Calculated properties

- Ni3Cu2Zn2 in C2/m: r2SCAN meta-GGA (remark: metallic, and in good metals electrons carry most of the heat) Pugh ratio (K/G) 2.78, longitudinal sound velocity v<sub>L</sub> 5.26 km/s, transverse speed of sound 2.60 km/s, average sound velocity 2.91 km/s, Debye temperature (Θ<sub>D</sub>) 385 K, minimum phonon thermal conductivity 1.1 W/(m·K)
- orthorhombic BaNi<sub>2</sub>Si in Pmmn, No. 59: r2SCAN meta-GGA electronic DOS at the Fermi energy 0.41 per eV per atom
- monoclinic NbOI<sub>2</sub>Cl in C2, No. 5: r²SCAN+rVV10 magnitude of the O quadrupole coupling constant 1.13 MHz, highest-frequency O NQR line 0.337 MHz, electric field gradient V<sub>zz</sub> at Cl -11.0 ×10²¹ V/m², quadrupole asymmetry parameter for chlorine 0.43, magnitude of the Cl quadrupole coupling constant 21.8 MHz, highest-frequency Cl NQR line 11.2 MHz
- orthorhombic Na<sub>2</sub>ZnRhF<sub>7</sub> in Imma, No. 74: r²SCAN shifted to the HSE06 gap threshold energy for direct absorption of 1 per micrometer 4.76 eV, theoretical absorption threshold measured from the band-gap energy 0.36 eV, threshold energy for direct absorption of 10 per micrometer 5.97 eV, 589 nm absorption coefficient due to k-conserving transitions 0.00 per μm, theoretical maximum power conversion efficiency of a 0.5 μm thick solar cell from direct absorption 0.0 %
- monoclinic CrCoP<sub>2</sub> in P2<sub>1</sub>/m, No. 11: r2SCAN meta-GGA logarithmic volume derivative of the magnetic moment 1.73, inverse volume compressibility 124 GPa
- hexagonal Hf<sub>6</sub>RuIn<sub>2</sub> in P-62m, No. 189: r2SCAN meta-GGA PDOS(E<sub>F</sub>) of hafnium 5d orbitals per eV per atom of Hf 1.15, PDOS(E<sub>F</sub>) of ruthenium 4d orbitals per eV per atom of Ru 0.45, PDOS(E<sub>F</sub>) of indium 5s orbitals per eV per atom of In 0.021, PDOS(E<sub>F</sub>) of indium 5p orbitals per eV per atom of In 0.26
- tetragonal K<sub>5</sub>AuPoO<sub>2</sub> in P4/mmm, No. 123: r²SCAN+rVV10 energy separation between the two highest valence bands 0.00 eV
- trigonal Na<sub>2</sub>Tl<sub>3</sub>RhF<sub>9</sub> in P-3m1, No. 164: r2SCAN meta-GGA in-plane (ab) electron effective mass 19 m_0, electron effective mass along [001] 12 m_0
- monoclinic SnMoO<sub>2</sub> in P2/c, No. 13: r²SCAN+U PDOS(E<sub>F</sub>) of tin 5s orbitals per eV per atom of Sn 0.11, PDOS(E<sub>F</sub>) of tin 5p orbitals per eV per atom of Sn 0.24, PDOS(E<sub>F</sub>) of molybdenum 4d orbitals per eV per atom of Mo 0.032, PDOS(E<sub>F</sub>) of oxygen 2p orbitals per eV per atom of O 0.033
- monoclinic Ba<sub>3</sub>In<sub>4</sub>Sn<sub>2</sub> in C2/m, No. 12: r2SCAN meta-GGA (remark: metallic, and in good metals electrons carry most of the heat) Pugh ratio (K/G) 1.44, longitudinal sound velocity v<sub>L</sub> 3.32 km/s, transverse speed of sound 2.00 km/s, average sound velocity 2.21 km/s, Debye temperature (Θ<sub>D</sub>) 200 K, minimum phonon thermal conductivity 0.38 W/(m·K)
- monoclinic K<sub>2</sub>LaPuSe<sub>4</sub> in P2/m, No. 10: r²SCAN+rVV10 magnetic moment on the plutonium atom 4.84 Bohr magnetons
- hexagonal Hf<sub>4</sub>Ga<sub>3</sub> in P6/mmm, No. 191: r2SCAN meta-GGA (remark: metallic, and in good metals electrons carry most of the heat) Pugh ratio (K/G) 1.27, longitudinal sound velocity v<sub>L</sub> 4.67 km/s, transverse speed of sound 2.89 km/s, average sound velocity 3.19 km/s, Debye temperature (Θ<sub>D</sub>) 359 K, minimum phonon thermal conductivity 0.83 W/(m·K)